First-principles data

When InAl4P2Sb3 (R3m) is calculated with PBEsol, the lowest optical phonon frequency at Γ (imaginary shown as negative) is 29.76 cm^-1, the directionally averaged lattice thermal conductivity κ$_{L}$ at room temperature is 9.679 W/(m·K), the κ$_{ph}$(300 K) perpendicular to the c axis is 12.90 W/(m·K) and the mean phonon thermal conductivity κ$_{ph}$ at room temperature, excluding phonon-isotope scattering is 9.757 W/(m·K).
We ran PBEsol on CdSnN2 (R-3m) and found that its mean atomic volume is 12.6 Å³/atom.
When In$_{4}$RbI$_{5}$ (I4/m) is calculated with LDA, the formation enthalpy is -0.91 eV per atom.
We ran BEEF-vdW on ZrAg2In (P2/m) and found that its formation enthalpy is -0.05 eV per atom.
We ran HSE12s on matlockite-type BaFCl (+2.4% shear strain between [001] and [110]) and found that its lowest optical phonon frequency at Γ (imaginary shown as negative) is 81.63 cm^-1.
When BeLiP (P6$_{3}$/mmc) is calculated with PBEsol, the stiffness matrix element C13 is 15.98 GPa, the stiffness matrix element C33 is 49.20 GPa, the stiffness matrix element C44 is 27.22 GPa, the Poisson's ratio (Hill) is 0.185, the longitudinal sound velocity v$_{l}$ (polycrystalline) is 7.911 km/s and the isotropic aggregate V$_{S}$ is 4.918 km/s.
When Ca2CdSe2F2 (P-4m2) is calculated with LDA, the bulk modulus B is 70 GPa.
We ran HSE06 on ScIrRhGa (I-4m2) and found that its theoretical energy gap is 0.00 eV.
We ran PET-OMAD-S (machine-learned potential) on BiCu$_{2}$KCl$_{6}$ (R$\bar{3}$) and found that its G$_{VRH}$ is 4.71 GPa, its Hill Young's modulus E$_{H}$ is 12.94 GPa, its stiffness matrix element C11 is 31.76 GPa, its stiffness matrix element C12 is 19.65 GPa, its stiffness matrix element C13 is 13.29 GPa and its stiffness matrix element C33 is 15.20 GPa.
When Al$_{3}$NiCoRu (P3m1) is calculated with PBEsol, the D(E) averaged from about 0.2 eV below to about 0.2 eV above E$_{F}$ is 0.461 states/eV per atom, the G$_{VRH}$ is 99.34 GPa, the Hill Young's modulus E$_{H}$ is 254.6 GPa, the stiffness matrix element C11 is 345.9 GPa, the stiffness matrix element C12 is 127.0 GPa and the stiffness matrix element C13 is 106.2 GPa.
We ran PBEsol+DMFT on CoMn7 (Fm-3m) and found that its largest screened d-shell local moment in the paramagnetic phase is 0.628 Bohr magnetons, its largest unscreened (instantaneous) d-shell local moment is 2.108 Bohr magnetons and its mass enhancement factor is 1.761.
When Ga$_{2}$Ca$_{2}$O$_{5}$ (Ima2) is calculated with TM (remark: doubtful: the cell isn't fully relaxed), the formation enthalpy is -2.49 eV per atom.